Calculated properties

Task: estimate the LDA result for an anatase TiO<sub>2</sub>/GeO<sub>2</sub> (100) superlattice (2 and 1 cation planes in turn, stress-free, space group Imma, the ideal anatase cell's axes, single domain at 0 K and fixed strain) (remark: the same calculation in r2SCAN+rVV10 missed its lab check).
Answer: permittivity between fields of ±1 MV/cm (normal to the layers) 29.2, polarization induced by 1 MV/cm (normal to the layers) 2.50 μC/cm² and energy density stored at 1 MV/cm (normal to the layers) 1.24 J/cm³

Task: estimate the LDA result for the 8-formula-unit BaTiO<sub>3</sub> perovskite supercell with 4 Na substituted for Ba and 4 Nb for Ti (single SQS cell, no applied stress, space group Cc, pseudocubic a ≤ b ≤ c, one domain, 0 K, clamped lattice) (remark: the same calculation in r2SCAN+rVV10 missed its lab check; seems to include a switch that may be irreversible; the cell is polar, so this may be a frozen ferroelectric's response).
Answer: permittivity between fields of ±1 MV/cm (along a) 211, polarization induced by 1 MV/cm (along a, in the stiffer sense) 7.61 μC/cm², energy density stored at 1 MV/cm (along a, in the stiffer sense) 3.49 J/cm³, polarization induced by 1 MV/cm (along a, in the softer sense) 29.53 μC/cm² and energy density stored at 1 MV/cm (along a, in the softer sense) 7.56 J/cm³

Task: estimate the PBEsol result for RP-phase Ba<sub>4</sub>Zr<sub>3</sub>O<sub>10</sub> ((001) film at 0% biaxial strain, space group Cmce, the ideal Ruddlesden-Popper cell's axes a ≤ b, single domain at 0 K and fixed strain) (remark: not checked against measurements; its symmetry isn't settled).
Answer: permittivity between fields of ±1 MV/cm (normal to the film) 30.2, polarization induced by 1 MV/cm (normal to the film) 2.59 μC/cm² and energy density stored at 1 MV/cm (normal to the film) 1.29 J/cm³

Task: estimate the LDA result for In/Sb co-substituted anatase TiO<sub>2</sub> with 1 In and 1 Sb on the Ti sublattice per 16 f.u. (lowest-energy arrangement found, stress-free, space group Pm, axes of the ideal anatase cell with a ≤ b, single domain at 0 K, clamped strain) (remark: the same calculation in r2SCAN+rVV10 missed its lab check; functionals disagree on whether it's polar; the cell is polar, so this may be a frozen ferroelectric's response).
Answer: permittivity between fields of ±1 MV/cm (along a) 65.1, polarization induced by 1 MV/cm (along a) 5.67 μC/cm² and energy density stored at 1 MV/cm (along a) 2.39 J/cm³

Task: estimate the LDA result for rutile TiO2 with 2 Zn for Ti and 4 Sb for Ti in 12 formula units (lowest arrangement found, stress-free, space group Cmmm, the ideal rutile cell's axes a ≤ b, single domain at 0 K and fixed strain) (remark: the same calculation in r2SCAN+rVV10 missed its lab check; undoped rutile TiO2 comes out much too soft).
Answer: permittivity between fields of ±1 MV/cm (along c) 36.9, polarization induced by 1 MV/cm (along c) 3.18 μC/cm² and energy density stored at 1 MV/cm (along c) 1.59 J/cm³

Q: What does r2SCAN+rVV10 with PBEsol's Born charges and ε∞ give for 2 Al_Mg + 2 Li_Mg in 16-formula-unit rock-salt MgO (lowest-energy arrangement found, stress-free, space group P4/mmm, pseudocubic axes with a ≤ b ≤ c, single domain at 0 K, clamped strain) (remark: not checked against measurements; r2SCAN+rVV10 misses the rise in permittivity seen in real (Be,Mg)O films)?
A: The permittivity between fields of ±1 MV/cm (along a) is 15.8, the polarization induced by 1 MV/cm (along a) is 1.31 μC/cm² and the energy density stored at 1 MV/cm (along a) is 0.65 J/cm³.

Task: estimate the PBEsol result for BaZrO<sub>3</sub> (perovskite) with vacancy concentrations of 1/8 V_Ba and 1/8 V_O per formula unit (minimum-energy configuration among those tried, full stress relaxation, space group 38, pseudocubic axes a ≤ b ≤ c, no domain walls, at 0 K, fixed strain) (remark: not checked against measurements).
Answer: permittivity between fields of ±1 MV/cm (along c) 42.4, polarization induced by 1 MV/cm (along c) 3.67 μC/cm² and energy density stored at 1 MV/cm (along c) 1.82 J/cm³

Task: estimate the PBEsol result for BaZrO<sub>3</sub> (perovskite, 8 f.u. cell, 1 Si in place of Zr) (σ = 0, SG P1, a<sub>pc</sub> ≤ b<sub>pc</sub> ≤ c<sub>pc</sub>, single-domain, T = 0 K, constant strain) (remark: not checked against measurements; functionals disagree on how polar it is; seems to include a switch that may be irreversible; the cell is polar, so this may be a frozen ferroelectric's response; its symmetry isn't settled).
Answer: permittivity between fields of ±1 MV/cm (along a) 92.7, polarization induced by 1 MV/cm (along a, in the stiffer sense) 4.92 μC/cm², energy density stored at 1 MV/cm (along a, in the stiffer sense) 2.24 J/cm³, polarization induced by 1 MV/cm (along a, in the softer sense) 11.31 μC/cm² and energy density stored at 1 MV/cm (along a, in the softer sense) 2.08 J/cm³

Task: estimate the r2SCAN+rVV10 with PBEsol's Born charges and ε∞ result for RP-phase Sr<sub>4</sub>Sn<sub>3</sub>O<sub>10</sub> (zero-stress geometry, space group P21/c, axes from the ideal Ruddlesden-Popper cell, a ≤ b, one domain, T = 0 K, clamped lattice) (remark: not checked against measurements; the Ruddlesden-Popper cell can't hold tilts that may lower it).
Answer: permittivity between fields of ±1 MV/cm (along b) 17.3, polarization induced by 1 MV/cm (along b) 1.44 μC/cm² and energy density stored at 1 MV/cm (along b) 0.72 J/cm³

Q: What does PBEsol give for rock-salt MgO with 2 Ga for Mg and 2 Li for Mg in 16 formula units (lowest arrangement found, stress-free, space group P4/mmm, pseudocubic axes a ≤ b ≤ c, single domain at 0 K and fixed strain) (remark: not checked against measurements; r2SCAN+rVV10 misses the rise in permittivity seen in real (Be,Mg)O films)?
A: The permittivity between fields of ±1 MV/cm (along a) is 14.3, the polarization induced by 1 MV/cm (along a) is 1.18 μC/cm² and the energy density stored at 1 MV/cm (along a) is 0.59 J/cm³.

Q: What does LDA give for a rocksalt-structured MgO/ZnO superlattice with (111) interfaces (period of 1 + 1 cation planes, relaxed to zero stress, R-3m, pseudocubic frame with a ≤ b ≤ c, mechanically clamped single-domain response at 0 K) (remark: not checked against measurements; r2SCAN+rVV10 misses the rise in permittivity seen in real (Be,Mg)O films)?
A: The permittivity between fields of ±1 MV/cm (normal to the layers) is 13.6, the polarization induced by 1 MV/cm (normal to the layers) is 1.11 μC/cm² and the energy density stored at 1 MV/cm (normal to the layers) is 0.56 J/cm³.

Q: What does r2SCAN+rVV10 with PBEsol's Born charges and ε∞ give for the perovskite polymorph of KNbO<sub>3</sub> (film with -2% biaxial strain in the (111) plane, R3m symmetry, pseudocubic frame with a ≤ b ≤ c, single-domain state at constant strain and 0 K) (remark: this method missed its lab check; the cell is polar, so this may be a frozen ferroelectric's response)?
A: The permittivity between fields of ±1 MV/cm (normal to the film) is 39.4, the polarization induced by 1 MV/cm (normal to the film, in the stiffer sense) is 3.11 μC/cm² and the energy density stored at 1 MV/cm (normal to the film, in the stiffer sense) is 1.55 J/cm³.

Task: estimate the LDA result for a (001) superlattice of perovskite SrTiO3 and SrHfO3 (1 and 3 cation planes in turn, stress-free, space group Pc, pseudocubic axes a ≤ b, single domain at 0 K and fixed strain) (remark: not checked against measurements; the cell is polar, so this may be a frozen ferroelectric's response; omits the quantum motion that keeps real SrTiO3 non-polar).
Answer: permittivity between fields of ±1 MV/cm (normal to the layers) 37.7, polarization induced by 1 MV/cm (normal to the layers, in the stiffer sense) 3.24 μC/cm², energy density stored at 1 MV/cm (normal to the layers, in the stiffer sense) 1.61 J/cm³, polarization induced by 1 MV/cm (normal to the layers, in the softer sense) 3.26 μC/cm² and energy density stored at 1 MV/cm (normal to the layers, in the softer sense) 1.63 J/cm³

Task: estimate the LDA result for anatase TiO<sub>2</sub> co-doped with 1 Er substituting for Ti and 1 interstitial H per 16 formula units (lowest-energy arrangement found, stress-free, space group Pm, axes of the ideal anatase cell with a ≤ b, single domain at 0 K, clamped strain) (remark: the same calculation in r2SCAN+rVV10 missed its lab check).
Answer: permittivity between fields of ±1 MV/cm (along a) 50.7, polarization induced by 1 MV/cm (along a) 4.40 μC/cm² and energy density stored at 1 MV/cm (along a) 2.14 J/cm³

Q: What does PBEsol give for perovskite BaTiO3 with 1 Sr for Ba and 1 Zr for Ti in 8 formula units (one quasi-random cell, stress-free, space group R3m, pseudocubic axes a ≤ b ≤ c, single domain at 0 K and fixed strain) (remark: the same calculation in r2SCAN+rVV10 missed its lab check; the cell is polar, so this may be a frozen ferroelectric's response)?
A: The permittivity between fields of ±1 MV/cm (along c) is 50.6, the polarization induced by 1 MV/cm (along c, in the stiffer sense) is 3.78 μC/cm², the energy density stored at 1 MV/cm (along c, in the stiffer sense) is 1.83 J/cm³, the polarization induced by 1 MV/cm (along c, in the softer sense) is 5.00 μC/cm² and the energy density stored at 1 MV/cm (along c, in the softer sense) is 2.69 J/cm³.

Q: What does PBEsol give for RP-phase Sr<sub>4</sub>Zr<sub>3</sub>O<sub>10</sub> ((001)-oriented film under 0% biaxial strain, space group P21/c, axes of the ideal Ruddlesden-Popper cell with a ≤ b, single domain, 0 K, constant strain) (remark: not checked against measurements; the Ruddlesden-Popper cell can't hold tilts that may lower it)?
A: The permittivity between fields of ±1 MV/cm (normal to the film) is 22.3, the polarization induced by 1 MV/cm (normal to the film) is 1.88 μC/cm² and the energy density stored at 1 MV/cm (normal to the film) is 0.94 J/cm³.

Task: estimate the PBEsol result for a (110) superlattice of perovskite SrTiO3 and SrZrO3 (3 and 1 cation planes in turn, stress-free, space group P21, pseudocubic axes a ≤ b, single domain at 0 K and fixed strain) (remark: the same calculation in r2SCAN+rVV10 missed its lab check; the cell is polar, so this may be a frozen ferroelectric's response; omits the quantum motion that keeps real SrTiO3 non-polar).
Answer: permittivity between fields of ±1 MV/cm (normal to the layers) 97.7, polarization induced by 1 MV/cm (normal to the layers) 8.56 μC/cm² and energy density stored at 1 MV/cm (normal to the layers) 4.27 J/cm³

Q: What does PBEsol give for B/Ta co-substituted anatase TiO<sub>2</sub> with 1 B and 1 Ta on the Ti sublattice per 16 f.u. (lowest-energy arrangement identified, zero stress, space group P1, ideal anatase setting with a ≤ b, monodomain, clamped (constant-strain) response at 0 K) (remark: the same calculation in r2SCAN+rVV10 missed its lab check; the cell is polar, so this may be a frozen ferroelectric's response)?
A: The permittivity between fields of ±1 MV/cm (along b) is 56.3, the polarization induced by 1 MV/cm (along b, in the stiffer sense) is 4.88 μC/cm², the energy density stored at 1 MV/cm (along b, in the stiffer sense) is 2.42 J/cm³, the polarization induced by 1 MV/cm (along b, in the softer sense) is 4.91 μC/cm² and the energy density stored at 1 MV/cm (along b, in the softer sense) is 2.44 J/cm³.

Task: estimate the r2SCAN+rVV10 with PBEsol's Born charges and ε∞ result for a perovskite SrTiO<sub>3</sub> supercell of 8 formula units with 1 Sr replaced by Bi and another 1 by Na (minimum-energy configuration among those sampled, fully optimized, P1 symmetry, a ≤ b ≤ c in pseudocubic notation, monodomain, clamped-cell response at 0 K) (remark: this method missed its lab check; functionals give different space groups; the cell is polar, so this may be a frozen ferroelectric's response; omits the quantum motion that keeps real SrTiO3 non-polar).
Answer: permittivity between fields of ±1 MV/cm (along b) 274, polarization induced by 1 MV/cm (along b, in the stiffer sense) 22.52 μC/cm² and energy density stored at 1 MV/cm (along b, in the stiffer sense) 7.43 J/cm³

Q: What does r2SCAN+rVV10 with PBEsol's Born charges and ε∞ give for an anatase TiO<sub>2</sub>/SiO<sub>2</sub> (100) superlattice (2 and 2 cation planes in turn, stress-free, space group P2/m, the ideal anatase cell's axes, single domain at 0 K and fixed strain) (remark: this method missed its lab check)?
A: The permittivity between fields of ±1 MV/cm (normal to the layers) is 11.8, the polarization induced by 1 MV/cm (normal to the layers) is 0.95 μC/cm² and the energy density stored at 1 MV/cm (normal to the layers) is 0.48 J/cm³.

Q: What does PBEsol give for Ruddlesden-Popper Sr5Hf4O13 (stress-free, space group Cmc21, the ideal Ruddlesden-Popper cell's axes a ≤ b, single domain at 0 K and fixed strain) (remark: not checked against measurements)?
A: The permittivity between fields of ±1 MV/cm (along b) is 28.9, the polarization induced by 1 MV/cm (along b, in the stiffer sense) is 2.45 μC/cm², the energy density stored at 1 MV/cm (along b, in the stiffer sense) is 1.22 J/cm³, the polarization induced by 1 MV/cm (along b, in the softer sense) is 2.48 μC/cm² and the energy density stored at 1 MV/cm (along b, in the softer sense) is 1.24 J/cm³.

Task: estimate the r2SCAN+rVV10 with PBEsol's Born charges and ε∞ result for Ruddlesden-Popper Sr5Ti4O13 with 2 Ca for Sr in 2 formula units (lowest arrangement found, stress-free, space group Cc, the ideal Ruddlesden-Popper cell's axes a ≤ b, single domain at 0 K and fixed strain) (remark: this method missed its lab check; the cell is polar, so this may be a frozen ferroelectric's response).
Answer: permittivity between fields of ±1 MV/cm (along b) 141, polarization induced by 1 MV/cm (along b, in the stiffer sense) 11.71 μC/cm², energy density stored at 1 MV/cm (along b, in the stiffer sense) 4.59 J/cm³, polarization induced by 1 MV/cm (along b, in the softer sense) 13.08 μC/cm² and energy density stored at 1 MV/cm (along b, in the softer sense) 5.45 J/cm³

Task: estimate the r2SCAN+rVV10 with PBEsol's Born charges and ε∞ result for a perovskite BaZrO<sub>3</sub> supercell of 8 formula units with 1 Zr replaced by Sc and 1 H added interstitially (minimum-energy configuration among those sampled, fully optimized, Pm symmetry, a ≤ b ≤ c in pseudocubic notation, monodomain, clamped-cell response at 0 K) (remark: not checked against measurements).
Answer: permittivity between fields of ±1 MV/cm (along b) 45.2, polarization induced by 1 MV/cm (along b, in the stiffer sense) 3.90 μC/cm², energy density stored at 1 MV/cm (along b, in the stiffer sense) 1.93 J/cm³, polarization induced by 1 MV/cm (along b, in the softer sense) 3.93 μC/cm² and energy density stored at 1 MV/cm (along b, in the softer sense) 1.95 J/cm³

Task: estimate the r2SCAN+rVV10 with PBEsol's Born charges and ε∞ result for the 8-formula-unit BaTiO<sub>3</sub> perovskite supercell with 4 Nd substituted for Ba and 4 Al for Ti (single SQS cell, no applied stress, space group Cc, pseudocubic a ≤ b ≤ c, one domain, 0 K, clamped lattice) (remark: this method missed its lab check).
Answer: permittivity between fields of ±1 MV/cm (along c) 74.1, polarization induced by 1 MV/cm (along c, in the stiffer sense) 6.09 μC/cm², energy density stored at 1 MV/cm (along c, in the stiffer sense) 2.94 J/cm³, polarization induced by 1 MV/cm (along c, in the softer sense) 6.85 μC/cm² and energy density stored at 1 MV/cm (along c, in the softer sense) 3.45 J/cm³